Rh (rhodium) (Fm-3m), substitutional Zr (Rh site) at the 1/2⟨110⟩ dislocation of 60° character, Burgers vector 1/2⟨110⟩, line along ⟨110⟩, glide plane (111), one defect per 8.0 Å of line by GGA-PBEsol -> shortest interatomic distance to Zr in the bulk crystal 2.67 Å, Lowdin charge of Zr, bulk 0.14 e